{"formula": "amorphous-phase InGaZnO₄", "case": "O atom (bonded to 1 In and 2 Ga; to 2 In and 2 Ga without the defect; 3.73 Å from the defect) at an O vacancy (charge +2; the missing O was bonded to 3 In and 1 Zn; nearest metals Zn at 1.7 Å, In at 2.2 Å, In at 2.3 Å, Ga at 3.1 Å and Ga at 3.3 Å)", "xc": "r2SCAN", "remark": "such values missed their lab check; a learned potential made the glass; includes a lasting rearrangement of the glass", "C_Q (e²qQ/h) of ¹⁷O [MHz]": -2.70, "quadrupole asymmetry parameter η": 0.26}
{"formula": "non-crystalline In–Ga–Zn oxide with [In]:[Ga]:[Zn] = 10:1:1", "case": "O atom (bonded to 4 In; 4.00 Å from the defect) at interstitial H (charge -1; as H on metal; nearest metals In at 2.0 Å, In at 2.0 Å, In at 2.5 Å, In at 3.0 Å and Zn at 3.1 Å)", "xc": "LAK on r2SCAN geometries", "remark": "such values missed their lab check; a learned potential made the glass; usually not the lowest form at this charge", "C_Q (e²qQ/h) of ¹⁷O [MHz]": 3.76}